With r²SCAN+rVV10, we obtain for monoclinic Hf₀.₅Zr₀.₅O₂, space group P21/c, anion-doped with nitrogen (3.12% of anion sites) and containing 1.56% compensating oxygen vacancies (on a (111) polar-phase template at +2% epitaxial strain, in its own energetically favored orientation, one Hf₁₆Zr₁₆O₆₁N₂ quasirandom configuration) an ECN(N) of 3.8 and a mean interatomic distance from N to its bonded neighbors of 2.118 angstrom.
With DFT-HSE06, we obtain for Pt_Si in 4H-SiC (4H polytype, charge -1, spin 3/2, on the hexagonal site of Si, about C3v symmetry, nucleus: Si with 4 C at 1.87 to 1.89 Å, 6.19 Å from the atom with the most spin, mean of 3 alike) (remark: the isotropic part lacks core polarization) a ²⁹Si principal hyperfine coupling constant (smallest in magnitude) of -2.15 MHz, an intermediate-magnitude principal value of the ²⁹Si hyperfine tensor of -2.17 MHz and a ²⁹Si principal hyperfine coupling constant of largest magnitude of -2.69 MHz.
With HSE06 on r²SCAN geometries, we obtain for 3C-SiC (F-43m) with Pb on 3.12% of the C sites (1.5×10²¹ cm⁻³) (periodic array of neutral dopants, at the undoped r2SCAN lattice, no spin-orbit coupling) (remark: not checked against measurements) a number of free carriers per dopant atom in the host bands of 0.00, a calculated Eg (undoped host) of 2.223 eV and a calculated gap between occupied and unoccupied bands of the doped supercell at the sampled k-points of 0.515 eV.
With r²SCAN+rVV10//rev-vdW-DF2, we obtain for the reaction Rh(acac)(cod)* → Rh(CH3C(O)CHC(CH2)O)(cod)* + H* on Rh(211) precovered with 7.3 CO per nm² (1.78 nm² cell, acac: acetylacetonate, cod: 1,5-cyclooctadiene) (remark: the same calculation in rev-vdW-DF2 missed its lab check on clean surfaces' barriers; the barrier may be too high, as the path starts above the reactants' lowest state; the slab's lower magnetic state isn't used) an activation barrier relative to the adsorbed reactant of 0.59 eV, an apparent activation energy relative to the gas-phase reactant of -2.08 eV and a difference in gas-referenced transition-state energy between the covered and clean surfaces (covered − clean) of 1.80 eV.
Calculations on Br migration by the interstitial mechanism in Ni3Si (space group Pm-3m) (at rest Br takes a site of Si and pushes that atom out, under 1 bar of Br2, as if the solution stayed dilute and no compound formed) with PBEsol + harmonic transition-state theory on rescaled r²SCAN geometries and vibrations (remark: not checked against measurements; the small cell strains the interstitial, raising its energy; the small cell strains the saddle, raising its energy; one saddle of the network is mostly a move of host atoms, with an assumed prefactor; reaching this path from the most stable site may cost more) yield a common logarithm of the permeability coefficient in atoms per metre per second at 100 °C of -90.4, a common logarithm of the permeability coefficient in atoms per metre per second at 400 °C of -42.3 and a common logarithm of the permeability coefficient in atoms per metre per second at 800 °C of -20.0.
With dielectric-dependent range-separated hybrid r²SCAN, we obtain for substitutional Zr on the Se site in freestanding 2H-WSe₂ monolayer (remark: a charge is only barely stable; such values missed their lab check) a charge-state transition level (-1/0) referenced to the VBM of 2.57 eV, a charge-state transition level (-1/0) under the CBM of 0.01 eV and a vacuum-aligned ε(0/-1) of -3.20 eV.
Calculations on the band of the skeletal bend at Si bonded to C, N and two O (mixed with the Si-C stretch of C bonded to two C and Si; the highest in wavenumber of 3 such; one mode per cell) at the reacting site after the step N-H* + SiPh(OMe)3 → N-SiPh(OMe)2* + MeOH on (0001)-oriented β-Si₃N₄ with 6.0 NH₂ and 6.0 NH surface species per nm² (1.5 nm² surface cell) with DFT-PBEsol (remark: not checked against measurements; the product may have lower forms; rough, from few k-points) yield an infrared band strength per cell, summed over the two in-plane axes of 170 km/mol.
With LAK on r²SCAN geometries, we obtain for Cl-doped wurtzite CdS (P6₃mc) with Cl on 1.39% of the S sites (2.8×10²⁰ cm⁻³) (periodic dopant array, charge state q = 0, cell fixed to the undoped r2SCAN+rVV10 lattice, no SOC) (remark: the same calculation in HSE06 missed its lab check) a calculated host band gap change from the same number of free electrons alone (jellium countercharge, no dopant atoms) of 0.000 eV, an optical gap widening in a charged cell of the undoped host with as many extra electrons and a uniform positive background of 0.715 eV, an optical mass of the pristine host at the same free-electron density with compensating jellium of 0.317 m_0 and an unscreened plasma energy Ep of the undoped host with an equal conduction-electron density on a uniform positive background of 1.10 eV.
Calculations on t-HfO₂:Y (P42/nmc) with 6.25% Y on the cation sublattice and 1.56% charge-compensating V_O on the O sublattice (on a (111) polar-phase template at -2% epitaxial strain, in its own energetically favored orientation, one Hf₃₀Y₂O₆₃ quasirandom configuration) with DFT-PBEsol (remark: the same calculation in r2SCAN+rVV10 missed its lab check; the tetragonal cell is distorted, and is tetragonal only on average) yield an energy relative to the polar orthorhombic Pca2_1 film of 14.9 meV per formula unit.
Calculations on RuCl* on CsCl-structured RuSi(110), Ru/Si-terminated, precovered with 14.4 Si nm⁻² (supercell area of 0.97 nm²) with rev-vdW-DF2 (remark: an adsorbed state may be short-lived) yield a shortest adsorbate-to-substrate Ru–Si bond distance of 2.31 angstrom, a shortest bond between an Ru atom of the adsorbate and an Ru atom of the surface of 2.90 angstrom, a shortest adsorbate-to-substrate Cl–Si bond distance of 2.30 angstrom and an intra-adsorbate Ru–Cl bond length of 2.58 angstrom.
Calculations on Ge–O bond cleavage in Ge(OH)₃-OSiH₃ (a cluster model of SiGe oxide) by H₃PO₄ in aqueous solution (+1 explicit H2O, [etchant] = 1 M, associative route) with ωB97M-V/SMD//B3LYP-D4 (remark: this method missed its lab check) yield an electronic energy of the reactant complex relative to the isolated reactants of -52.7 kJ/mol, a ΔE_elec of TS1 (Ge-O formation) vs. separated reactants of -44.5 kJ/mol, an electronic energy of INT1 (adduct) relative to the isolated reactants of -53.6 kJ/mol, an Eel(TS2, H transfer) − Eel(separated reactants) of -26.2 kJ/mol, an electronic energy of the second intermediate (adduct) relative to the isolated reactants of -40.3 kJ/mol and a TS3 electronic energy (Ge-O bond breaks, vs. free reactants) of -29.5 kJ/mol.
With HSE06 on r²SCAN geometries, we obtain for an additional nickel atom in an amorphous SiBCN matrix containing 8% hydrogen (EF = E_CBM − Eg/2) (remark: not checked against measurements; the glass is a bond-switching model; the guest binds to a flaw of the glass in some cells) a minimum-energy charge state q of 0.00 e.